isotropic Eliashberg theory in r2SCAN predicts that Nb5Si3 (I4/mcm) has a Tc (isotropic Migdal–Eliashberg) of 1.4 K.

DFT-HSE06 predicts that CaMg4SnBi2 (Amm2) has a calculated Eg^dir of 0.54 eV, a density ρ of 4.82 g/cm3 and an E_hull (compound itself excluded from the hull) of 62 meV/atom.

DFT-HSE06 predicts that arsenopyrite-type rhodium diphosphide has a calculated band gap of 0.82 eV. Experiment gives RhP2 (P21/c) an optical gap of 1.0 eV (powder, 298 K, approximate, diffuse reflectance).

r2SCAN+rVV10 predicts that Pb3SbTe2 (P-3m1) has an E_form of -0.26 eV atom⁻¹.

phonons alone in r2SCAN, at 300 K gives Sc2PS (R-3m) an electron mean free path λ at 300 K (r2SCAN) of 9.4 nm.

r2SCAN+rVV10 predicts that Bi9Te (R3m) has a density ρ of 9.59 g/cm3, an E_hull (compound itself excluded from the hull) of 56 meV/atom, an atomization energy per atom of 2.53 eV atom⁻¹ and an electronic density of states at the Fermi level N(EF) of 0.52 per eV per atom.

DFT-r2SCAN predicts that AgScSe2 (P-3m1) has an E_form of -1.28 eV atom⁻¹.

r2SCAN+rVV10 gives Ga2TeS4 (I4/m) (temperature: 300) a κph ∥ c (300 K, BTE, r2SCAN) of 8.22 W/m·K.